Simulation summary

## amorphous Al0.7La0.3O1.5 on GaN
dielectric-dependent PBE0 results
remark: a learned potential made the glass
calculated insulator gap: 6.485 eV

## amorphous Y0.9Ge0.1O1.55 on GaN
dielectric-dependent PBE0 results
remark: a learned potential made the glass
calculated insulator gap: 5.668 eV